First-principles data

Task: estimate the DFT-HSE06 result for a neutral vacant tellurium site (VTe) (site 2 of 2) in Zn4SeTe3 in #25 (supercell size: 32 atoms).
Answer: average displacement of first-nearest-neighbor atoms away from the defect site -0.099 angstrom and largest displacement of a host atom 0.870 angstrom

Q: What does DFT-r2SCAN give for a neutral In vacancy in La3IrIn3Sn2 in P31m (27-atom cell)?
A: The average displacement of first-nearest-neighbor atoms away from the defect site is 0.042 angstrom and the largest displacement of a host atom is 0.295 angstrom.

Task: estimate the DFT-r2SCAN result for a neutral Pb vacancy in La5Pb3Sb in P63/mcm (36-atom cell).
Answer: average displacement of first-nearest-neighbor atoms away from the defect site 0.030 angstrom and largest displacement of a host atom 0.224 angstrom

Task: estimate the DFT-r2SCAN result for a neutral Hf-on-Ta antisite (site 1 of 3) in HfTa5Mo6 in Immm (24-atom cell).
Answer: average displacement of first-nearest-neighbor atoms away from the defect site 0.035 angstrom and largest displacement of a host atom 0.036 angstrom

Task: estimate the DFT-r2SCAN result for a neutral Ba vacancy (14-fold site) in Ba4Ag2O in P21/m (28-atom cell) (remark: doubtful: a label or description may not fit the structure that was computed).
Answer: average displacement of first-nearest-neighbor atoms away from the defect site 0.571 angstrom

Task: estimate the DFT-r2SCAN result for a neutral vacant iron site (VFe) in elpasolite-type FeLiK2F6 in #225 (supercell size: 40 atoms).
Answer: average displacement of first-nearest-neighbor atoms away from the defect site 0.325 angstrom and largest displacement of a host atom 0.325 angstrom

Task: estimate the DFT-r2SCAN result for a neutral vacant silicon site (VSi) (next to 3 Co and 1 Ni) in NiCoHfSi3 in #160 (supercell size: 24 atoms).
Answer: average displacement of first-nearest-neighbor atoms away from the defect site -0.290 angstrom and largest displacement of a host atom 1.097 angstrom

Q: What does DFT-r2SCAN give for a neutral In-on-Zn antisite in Hf4ZnInN2 in P-6m2 (32-atom cell)?
A: The average displacement of first-nearest-neighbor atoms away from the defect site is 0.032 angstrom and the largest displacement of a host atom is 0.081 angstrom.

Task: estimate the DFT-r2SCAN result for neutral antisite titanium on the platinum sublattice (TiPt) (13-fold site) in Al2CuPt2Ti in #10 (supercell size: 36 atoms).
Answer: average displacement of first-nearest-neighbor atoms away from the defect site 0.014 angstrom and largest displacement of a host atom 0.400 angstrom

Task: estimate the DFT-r2SCAN result for a neutral vacant copper site (VCu) (8-fold site) in Cu6LaSi2 in #123 (supercell size: 36 atoms).
Answer: average displacement of first-nearest-neighbor atoms away from the defect site -0.113 angstrom and largest displacement of a host atom 0.113 angstrom

Task: estimate the DFT-r2SCAN result for a neutral vacant indium site (VIn) (site 4 of 4) in GaIn4As5 in #8 (supercell size: 30 atoms).
Answer: average displacement of first-nearest-neighbor atoms away from the defect site -0.253 angstrom and largest displacement of a host atom 0.322 angstrom

Task: estimate the DFT-r2SCAN result for neutral antisite platinum on the nickel sublattice (PtNi) in NiPt2Mg in #123 (supercell size: 32 atoms).
Answer: average displacement of first-nearest-neighbor atoms away from the defect site 0.034 angstrom and largest displacement of a host atom 0.064 angstrom

Q: What does DFT-r2SCAN give for a neutral Ca vacancy (3-fold site) in Ca5Bi3 in P63/mcm (32-atom cell)?
A: The average displacement of first-nearest-neighbor atoms away from the defect site is -0.037 angstrom and the largest displacement of a host atom is 0.267 angstrom.

Q: What does DFT-r2SCAN give for neutral antisite aluminum on the zinc sublattice (AlZn) in AlGa2ZnBa in #119 (supercell size: 25 atoms)?
A: The average displacement of first-nearest-neighbor atoms away from the defect site is 0.026 angstrom and the largest displacement of a host atom is 0.027 angstrom.

Task: estimate the DFT-r2SCAN result for a neutral As vacancy (site 1 of 2) in YScAs2O8 in I-4m2 (36-atom cell).
Answer: average displacement of first-nearest-neighbor atoms away from the defect site 0.065 angstrom and largest displacement of a host atom 0.235 angstrom

Task: estimate the DFT-r2SCAN result for a neutral vacant zinc site (VZn) in GaZn2Rh in #123 (supercell size: 32 atoms).
Answer: average displacement of first-nearest-neighbor atoms away from the defect site -0.045 angstrom and largest displacement of a host atom 0.235 angstrom

Q: What does DFT-r2SCAN give for a neutral vacant germanium site (VGe) (site 2 of 3) in SnGe in #2 (supercell size: 24 atoms)?
A: The average displacement of first-nearest-neighbor atoms away from the defect site is -0.531 angstrom and the largest displacement of a host atom is 2.205 angstrom.

Task: estimate the DFT-r2SCAN result for a neutral vacant cobalt site (VCo) in PdCo4Se8 in #119 (supercell size: 26 atoms).
Answer: average displacement of first-nearest-neighbor atoms away from the defect site 0.010 angstrom and largest displacement of a host atom 0.401 angstrom

Q: What does DFT-r2SCAN give for a neutral Ti vacancy in TiCrAl6 in P4/mmm (32-atom cell)?
A: The average displacement of first-nearest-neighbor atoms away from the defect site is -0.015 angstrom and the largest displacement of a host atom is 0.114 angstrom.

Q: What does DFT-r2SCAN give for neutral antisite platinum on the aluminum sublattice (PtAl) in AlPd2Pt in #69 (supercell size: 32 atoms)?
A: The average displacement of first-nearest-neighbor atoms away from the defect site is 0.041 angstrom and the largest displacement of a host atom is 0.115 angstrom.

Task: estimate the DFT-r2SCAN result for neutral antisite nitrogen on the arsenic sublattice (NAs) (site 1 of 2) in Ga2InN2As in #156 (supercell size: 48 atoms).
Answer: average displacement of first-nearest-neighbor atoms away from the defect site -0.319 angstrom and largest displacement of a host atom 0.554 angstrom

Task: estimate the DFT-r2SCAN result for a neutral Sn-on-Ti antisite in Ti2CuSn in P4/mmm (32-atom cell).
Answer: average displacement of first-nearest-neighbor atoms away from the defect site 0.045 angstrom and largest displacement of a host atom 0.100 angstrom

Q: What does DFT-r2SCAN give for a neutral vacant silver site (VAg) (site 1 of 5) in SnInAg14 in #123 (supercell size: 32 atoms)?
A: The average displacement of first-nearest-neighbor atoms away from the defect site is -0.047 angstrom and the largest displacement of a host atom is 0.082 angstrom.

Q: What does DFT-r2SCAN give for a neutral Ge-on-Ca antisite in Ca2RuNiGe2 in P-4m2 (24-atom cell)?
A: The average displacement of first-nearest-neighbor atoms away from the defect site is -0.012 angstrom and the largest displacement of a host atom is 0.139 angstrom.

Q: What does DFT-r2SCAN give for a neutral vacant nickel site (VNi) in 2H-NiAgO2 in #194 (supercell size: 32 atoms)?
A: The average displacement of first-nearest-neighbor atoms away from the defect site is 0.099 angstrom.

Task: estimate the DFT-r2SCAN result for a neutral O vacancy in Sc3IrO in Cmcm (30-atom cell).
Answer: average displacement of first-nearest-neighbor atoms away from the defect site 0.049 angstrom and largest displacement of a host atom 0.057 angstrom

Task: estimate the DFT-r2SCAN result for neutral antisite phosphorus on the zinc sublattice (PZn) in Zn2AcPN4 in #121 (supercell size: 32 atoms).
Answer: average displacement of first-nearest-neighbor atoms away from the defect site 0.171 angstrom and largest displacement of a host atom 0.428 angstrom

Q: What does DFT-r2SCAN give for a neutral vacant germanium site (VGe) (site 2 of 4) in SnGe7 in #115 (supercell size: 32 atoms)?
A: The average displacement of first-nearest-neighbor atoms away from the defect site is -0.395 angstrom and the largest displacement of a host atom is 0.546 angstrom.

Task: estimate the DFT-r2SCAN result for a neutral vacant tellurium site (VTe) (site 6 of 10) in Zn8CdMgTe10 in #1 (supercell size: 40 atoms).
Answer: average displacement of first-nearest-neighbor atoms away from the defect site -0.092 angstrom and largest displacement of a host atom 1.105 angstrom

Task: estimate the r2SCAN+D3(BJ) result for a neutral vacant mercury site (VHg) (4-fold site) in Hg2TeBr3 in #14 (supercell size: 24 atoms).
Answer: average displacement of first-nearest-neighbor atoms away from the defect site 0.139 angstrom and largest displacement of a host atom 1.273 angstrom

Task: estimate the DFT-r2SCAN result for a neutral vacant tin site (VSn) in SnCaK2O4 in #10 (supercell size: 32 atoms).
Answer: average displacement of first-nearest-neighbor atoms away from the defect site 0.411 angstrom and largest displacement of a host atom 0.492 angstrom

Task: estimate the DFT-HSE06 result for a neutral vacant bromine site (VBr) (site 6 of 6) in YLi2CsBr6 in #1 (supercell size: 30 atoms).
Answer: average displacement of first-nearest-neighbor atoms away from the defect site -0.202 angstrom and largest displacement of a host atom 0.342 angstrom